First-principles data

Hf2Ti4PdSb [Pm] by DFT (PBEsol) → mean density of states in a window of roughly ±0.2 eV centred on EF 0.959 states/eV per atom
V5Se4 [I4/m], (001) plane strained biaxially by +1.5% by DFT (r2SCAN) (remark: doubtful: the average over energy may be far from the value at the Fermi level itself, and can even change the other way) → mean density of states in a window of roughly ±0.2 eV centred on EF 0.682 states/eV per atom
HfMoS3Te [P3m1] by MS-PBEl → mean density of states in a window of roughly ±0.2 eV centred on EF 0.420 states/eV per atom
Mg2Co2Ge [P4/mbm] by hybrid DFT (HSE06) → mean density of states in a window of roughly ±0.2 eV centred on EF 0.254 states/eV per atom, spin polarization P close to the Fermi level -7.84 %, maximum local spin moment 1.867 Bohr magnetons
Ca3ScNSb2 [Immm], ε_[010] = +1%, uniaxial by BEEF-vdW → mean density of states in a window of roughly ±0.2 eV centred on EF 0.033 states/eV per atom, strain energy per atom 0.814 meV/atom, σ_uniaxial (tensile > 0) 1.072 GPa
Ag5Al2 [I4/mmm], pressure: 2.5 GPa by hybrid DFT (HSE06) → mean density of states in a window of roughly ±0.2 eV centred on EF 0.204 states/eV per atom
CuNb [Pm-3m] by DFT (r2SCAN) → mean density of states in a window of roughly ±0.2 eV centred on EF 0.576 states/eV per atom, average Fermi velocity 4.043 10⁵ m/s
Ni3Sn [Pm-3m], in the Ni3Fe lattice by DFT (LDA) → mean density of states in a window of roughly ±0.2 eV centred on EF 0.505 states/eV per atom, average Fermi velocity 2.055 10⁵ m/s, maximum local spin moment 0.000 Bohr magnetons
Nb6AgHg3 [Amm2] by DFT (r2SCAN) → mean density of states in a window of roughly ±0.2 eV centred on EF 0.523 states/eV per atom, modulus of rigidity (Hill average) 47.09 GPa, Hill-averaged Young's modulus 126.3 GPa, VRH Poisson's ratio 0.341, vL (polycrystal) 4.176 km s⁻¹, transverse acoustic velocity vT in polycrystalline form 2.050 km s⁻¹
Ti2Ru7 [Fmmm] by optB88-vdW → mean density of states in a window of roughly ±0.2 eV centred on EF 1.280 states/eV per atom
Hf2InP [P63/mmc] by DFT (PBEsol) → mean density of states in a window of roughly ±0.2 eV centred on EF 0.291 states/eV per atom
Hf6SnBi2 [P-62m], ε_[0001] = -3%, uniaxial by r2SCAN+D3(BJ) → mean density of states in a window of roughly ±0.2 eV centred on EF 0.510 states/eV per atom
MgSc2Rh [P4/mmm], in the MgSc2Co lattice by r2SCAN+SOC → mean density of states in a window of roughly ±0.2 eV centred on EF 0.688 states/eV per atom
MnFe2Si3 [Cmmm] by DFT (LDA) → mean density of states in a window of roughly ±0.2 eV centred on EF 0.657 states/eV per atom, spin polarization P close to the Fermi level -40.25 %, maximum local spin moment 1.446 Bohr magnetons, magnetocrystalline anisotropy energy (MAE, easy axis positive) -0.056 meV/atom, volumetric magnetocrystalline anisotropy Kmc (positive for easy axis, negative for easy plane) -0.713 MJ/m³, mL (most magnetic element) 0.015 Bohr magnetons
Mg4Pt2Ag [R-3m], -1.6% biaxial strain in the (0001) plane by SCAN → mean density of states in a window of roughly ±0.2 eV centred on EF 0.348 states/eV per atom
Ti2Mo2Ru [I4/mmm] by DFT (LDA) → mean density of states in a window of roughly ±0.2 eV centred on EF 0.497 states/eV per atom